{"compound": "FePd2", "space_group": "I4/mmm, #139", "method": "r²SCAN", "⟨V_Bader⟩(Fe) [Å3]": 10.3, "⟨V_Bader⟩(Pd) [Å3]": 16.4}
{"compound": "AgZn4Ga2", "space_group": "P1, #1", "method": "r²SCAN", "calculated bandgap energy [eV]": 0.00}
{"compound": "VPt5Ge", "space_group": "P4/mmm, #123", "method": "r²SCAN", "ε2^inter(0.5 eV)": 31, "ε2^inter(0.75 eV)": 31, "ε2^inter(1 eV)": 27, "ε2^inter(1.25 eV)": 29, "ε2^inter(1.5 eV)": 32, "ε2^inter(2 eV)": 37}
{"compound": "LiTl2GaI4", "space_group": "P2/m", "method": "r2SCAN+rVV10 shifted to the HSE06 gap", "RI at 589 nm (along b)": 2.71, "real part of the refractive index at 589 nm with the electric field 15° off the a axis": 2.72, "n(589 nm) at 34° from c": 2.77}
{"compound": "TlZnSbCl6", "space_group": "P312, #149", "method": "r2SCAN+rVV10", "mean net atomic charge of Tl from Bader analysis [e]": 0.79, "mean net atomic charge of Zn from Bader analysis [e]": 1.24, "mean net atomic charge of Sb from Bader analysis [e]": 1.70, "mean net atomic charge of Cl from Bader analysis [e]": -0.62}
{"compound": "Cs4LaAc3S8", "space_group": "R-3m, #166", "method": "r2SCAN+rVV10 shifted to the HSE06 gap", "refractive index at 589 nm (E ⊥ c)": 2.20, "refractive index nc at 589 nm": 2.12}
{"compound": "Ac3Ru2O10", "space_group": "C2/m, #12", "method": "r²SCAN", "6d-projected local density of states at the Fermi level per eV per actinium atom": 0.045, "5f-projected local density of states at the Fermi level per eV per actinium atom": 0.018, "4d-projected local density of states at the Fermi level per eV per ruthenium atom": 0.72, "2p-projected local density of states at the Fermi level per eV per oxygen atom": 0.20}
{"compound": "Li6VCl8", "space_group": "Fm-3m", "method": "r2SCAN+U", "band gap pressure coefficient [meV/GPa]": -5.1, "calculated band gap volume deformation potential [eV]": 0.16, "calculated volume deformation potential of the minimum direct band gap [eV]": 0.16, "log-log slope of magnetic moment versus volume": 0.00, "bulk modulus (K) [GPa]": 30.6}